First-principles data

triclinic Ag₇BeZnIn₂₃As₁₆Se₁₆ [#1] by HSEsol -> density 5.71 g/cm³, energy above competing phases 20 meV/atom
orthorhombic PdPtSe₂ [#53] by r2SCAN -> density 8.77 g/cm³, cohesive energy 4.08 eV/atom, states at Fermi level 0.095 per eV per atom
hexagonal K₂HfMo₃Se₆S₂ [#187] by r²SCAN+rVV10 -> density 5.31 g/cm³, cohesive energy 4.57 eV/atom
TiAs2O7 [P21/c] by r2SCAN -> density 3.75 g/cm³, energy above competing phases -52 meV/atom, cohesive energy 4.93 eV/atom